Calculated properties

formula; space group; system; method; remark; result
(O2)_i in amorphous In–Ga–Zn–O (In:Ga:Zn = 2:1:2); -; at a site beside a void where it rests at charge 0 as a triplet O2 molecule, with O bonded to no metal, and O bonded to Zn at 2.44 Å, Fermi level at the conduction band minimum, against O2 gas; DFT (r2SCAN); "a learned potential made the glass; not checked against measurements, and a related check on crystals missed; without dispersion; one site in one model; in a larger cell the conduction band may take its electrons; includes a lasting rearrangement of the glass"; formation energy (charge -2) 0.19 eV
GaN(0001), with three Cl for every four top Ga atoms; -; etch step *GaCl + *N + HF(g) + H2O(g) → *GaCl-F + *N-H + H2O(g) (HF splitting its H-F bond over GaCl and N, with H2O as the proton's relay), at a site where one N atom starts bonded to Ga at 1.93, Ga at 1.94, Ga at 1.95, Ga at 1.98 Å, 1.05 nm² cell; r2SCAN+rVV10; "not checked against measurements; other bonds change too; the polar slab has an unscreened field"; co-adsorption energy of both molecules before reaction (negative if bound) -1.43 eV
the gas-phase dissociative ionization e⁻ + HfCl2I → HfClI + Cl⁺ + 2 e⁻; -; -; B2GP-PLYP-D3(BJ)//ωB97X-D3(BJ); not checked against measurements; thermochemical threshold energy at 0 K 18.10 eV
adlayer of MoCp on Si-terminated tetragonal MoSi2(112); -; 1.65 nm² cell; r2SCAN+rVV10//rev-vdW-DF2; not checked against measurements; "mean formation energy per adsorbate (0.6 per nm², against Mo(s), CH4(g) and H2(g)) 3.87 eV; mean formation energy per adsorbate (1.2 per nm², against Mo(s), CH4(g) and H2(g)) 3.80 eV; mean formation energy per adsorbate (1.8 per nm², against Mo(s), CH4(g) and H2(g)) 3.87 eV; mean formation energy per adsorbate (2.4 per nm², against Mo(s), CH4(g) and H2(g)) 3.92 eV; mean formation energy per adsorbate (3.0 per nm², against Mo(s), CH4(g) and H2(g)) 4.15 eV; mean formation energy per adsorbate (3.6 per nm², against Mo(s), CH4(g) and H2(g)) 4.42 eV"
CoO; No. 160; -; rev-vdW-DF2; "has imaginary modes; open d shells are described poorly without a U"; "energy of a R-3m structure above this one 0.051 eV/atom; energy of a P63mc structure above this one 0.038 eV/atom"
a-HfO2 slab with 6.7 surface OH per nm²; -; "reaction O-[C4H12NSi]* + HfCl4 → O-HfCl3* + [C4H12NSi]Cl at a full inhibitor layer of bis(dimethylamino)dimethylsilane (bound by SiMe2(NMe2)2 + H* → SiC4H12N* + C2H7N; 1.7 per nm²), 1.19 nm² cell, gas at 10 Pa"; transition-state theory on HSE06-D3(BJ)//r2SCAN+rVV10; "not checked against measurements; an unconfirmed saddle; one patch of a glass that a learned potential made; with estimated vibrations"; "log10 of the net rate per site in s⁻¹, ignoring competing reactions (150 °C) -26.2; log10 of the net rate per site in s⁻¹, ignoring competing reactions (250 °C) -18.7; log10 of the net rate per site in s⁻¹, ignoring competing reactions (350 °C) -13.6"
an isolated pair of neutral Ca and Ru atoms; -; lowest electronic state found, relative to the separate atoms; scalar-relativistic LDA; not checked against measurements; "interaction energy (0.6 Å apart) 875.7 eV; interaction energy (0.7 Å apart) 516.7 eV; interaction energy (0.8 Å apart) 298.0 eV; interaction energy (0.9 Å apart) 174.1 eV; interaction energy (1 Å apart) 103.8 eV; interaction energy (1.1 Å apart) 62.38 eV"
gaseous SnH3Cl⁻; -; doublet, anion of: chlorotrihydridotin; ωB97X-D3(BJ); -; "zero-point energy 0.500 eV; lowest harmonic wavenumber 180 cm-1; highest harmonic wavenumber 1810 cm-1"
amorphous gallium-zinc oxide (1:2 Ga:Zn); -; "Zn atom (bonded to 4 O; 3.27 Å from the defect) at an O vacancy holding one H (charge -1; as H on metal; the missing O was bonded to 4 Zn; nearest metals Zn at 1.6 Å, Zn at 1.8 Å, Zn at 1.9 Å, Zn at 2.1 Å and Zn at 2.9 Å)"; HSE06 on r2SCAN geometries; "such values missed their lab check; a learned potential made the glass; it may ionize in a larger cell; metals trap two of the electrons, and in HSE06 such forms are almost never as stable as charge +1"; quadrupole coupling C_Q of ⁶⁷Zn -8.3 MHz
Cd-substituted polar orthorhombic HfO2 with Cd on 3.12% of cation sites and 1.56% of the O sites vacant to compensate it; -; stress-free, one quasi-random Hf31CdO63 cell, uniform polarization reversal through the tetragonal structure; r2SCAN+rVV10; -; "mean travel of the anions relative to the cations 0.541 Å; effective charge of an anion over its travel -1.95 e"
zinc-blende GaAs; F-43m; B on Ga's site next to interstitial H, charge 0, C3v symmetry, local vibrational mode: the 4th highest of 4; DFT (r2SCAN); -; "share of the mode's kinetic energy (on the defect's B) 0.87; share of the mode's kinetic energy (on the defect's H) 0.07; angle of the motion from a ⟨111⟩ direction (for the defect's B) 1 degrees"
gas-phase reaction Si(nPr)(OMe)3 + HF → Si(nPr)F(OMe)2 + MeOH; -; -; transition-state theory on r2SCAN-D4//PBE0-D3(BJ); "not checked against measurements; the barrier from the reactants' complex may be much higher"; "log10 of the rate per molecule in s⁻¹ under 100 Pa of the co-reactant (200 °C) -2.8; log10 of the rate per molecule in s⁻¹ under 100 Pa of the co-reactant (300 °C) -1.9; log10 of the rate per molecule in s⁻¹ under 100 Pa of the co-reactant (400 °C) -1.3"
clean β-Ga2O3(010) surface; -; "surface Ga atom (bonded to 4 O; 0.7 Å below the adsorbate-free surface's top heavy atom) beside reacted EtSH (split into C2H5S (on Ga) and H (on O)), coverage 0.73 per nm²"; PBEsol ΔSCF on r2SCAN+rVV10 geometries; "its lab check passed, but had no case like this; the surface is metastable, as it has a lower form; its calibration, in a metal, may not carry over; other products may be lower"; core-level Ga 2p3/2 binding energy (from the vacuum level of the adsorbate-free surface, calibrated to one measured line) 1123.83 eV
Ir; No. 225; isolated [110] nanowire with a diameter of 0.97 nm, made, 14 atoms per repeat, 300 K, current along the wire; PBEsol on rescaled r2SCAN geometries; "not checked against measurements; functionals differ widely on its moments"; "ballistic conductance (Fermi level shifted by -0.2 eV) 15.9 G₀; ballistic conductance (Fermi level shifted by -0.1 eV) 17.6 G₀; ballistic conductance (Fermi level shifted by +0.1 eV) 18.5 G₀; ballistic conductance (Fermi level shifted by +0.2 eV) 15.2 G₀"
cyclo[C(CH3)(SiI2)CHCHCHCH] adsorbate on the Si-terminated PtSi(011) facet (axes b < a < c); -; -; optB88-vdW//rev-vdW-DF2; the same calculation in rev-vdW-DF2 missed its lab check; formation energy (against CH4(g), SiH4(g), HI(g) and H2(g)) 2.31 eV
WSi2; No. 139; isolated [100] nanowire with a diameter of 0.46 nm, made, 4 atoms per repeat, as W2Si2; PBEsol on rescaled r2SCAN geometries; "the relaxation wasn't fully converged; functionals differ widely on its moments"; density of states at the Fermi level 0.724 states/(eV atom)
anatase TiO2; No. 141; Fe on the Ti site, charge +1, spin 3/2, about D2d symmetry, nucleus: Ti with 6 O at 1.88 to 2.01 Å, 3.04 Å from the atom with the most spin, mean of 4 alike; DD-PBE0 on HSE06 geometries; "not checked against measurements; a lower, rearranged state exists"; quadrupole coupling eQVzz/h of ⁴⁷Ti 7.10 MHz
deprotonation of [MoO2Cl2(H2O)2] to [MoO2Cl2(OH)(H2O)]⁻ and H⁺ in aqueous solution; -; -; ωB97M-V/SMD//B3LYP-D4 with 12 explicit outer waters plus a DLPNO-CCSD(T) correction found without them; "the same calculation in ωB97M-V/SMD missed its lab check; the method's mean absolute error on like measurements is 1.9 log units"; pKa at 25 °C 4.0
Gd/Nb co-substituted Pca2₁ Hf0.5Zr0.5O2 (Gd on 12.5% of cation sites, Nb on 12.5% of cation sites); -; stress-free, one quasi-random Hf12Zr12Gd4Nb4O64 cell, single domain, axis 1 the long one and 3 along the polarization as counted from fluorite; DFT-PBEsol; not checked against measurements; piezoelectric constant d33,f of a clamped film (along c) -5.46 pm/V
wurtzite AlN with Y on 16.7% of the cation sites; -; stress-free, one quasi-random Al40Y8N48 cell, uniform polarization reversal through the layered hexagonal structure; r2SCAN+rVV10; -; "volume per cation site (at the transition state) 21.86 Å³; c/a ratio (at the transition state) 1.288; calculated band gap (at the transition state) 2.5 eV"
second transition state in the aqueous cleavage of the Ge-H bond of Ge(GeH3)2(SiH3)-H (a cluster model of SiGe) by OH⁻; -; "3 further explicit waters, etchant at 1 mol/L, direct path with no adduct; at this point: H transfer"; B3LYP-D4/C-PCM; -; "Ge-H distance (bond to the leaving group) 3.352 Å; magnitude of the imaginary frequency 1277 cm-1"
the aqueous cleavage of the Ge-Ge bond of GeH(OH)2-GeH3 (a cluster model of germanium) by water; -; 3 further explicit waters, in pure water, direct path with no adduct; ωB97M-V/C-PCM//B3LYP-D4; "this method missed its lab check; ωB97M-V's barriers for Ge and SiGe are far above those from measured etch rates"; "Gibbs energy barrier at 25 °C (largest rise from the reactants or any minimum reached first) 149.4 kJ/mol; log10 of the Eyring rate per bond in s⁻¹ (25 °C, in pure water) -13.4"
clean (110) facet of W; -; reaction Ta(NtBu)(NMe2)3 → Ta(NtBu)(NMe2)2* + NMe2* (Ta(NtBu)(NMe2)3 = (tert-butylimido)tris(dimethylamido)tantalum), 1.13 nm² cell; r2SCAN+rVV10; this method missed its lab check on barriers; "activation barrier (from the adsorbed state) 0.28 eV; transition-state energy (relative to the separated reactants) -4.32 eV"
Ge–Ge bond cleavage in the SiGe cluster model Ge(SiH3)2(OH)-GeH3 by HF2⁻ in aqueous solution; -; 3 further explicit waters, etchant at 1 mol/L, direct path with no adduct; ωB97M-V/SMD//B3LYP-D4; "this method missed its lab check; the change with temperature is unreliable; ωB97M-V's barriers for Ge and SiGe are far above those from measured etch rates"; "Gibbs energy barrier at 80 °C (largest rise from the reactants or any minimum reached first) 144.1 kJ/mol; log10 of the Eyring rate per bond in s⁻¹ (80 °C, 1 mol/L of etchant) -8.5"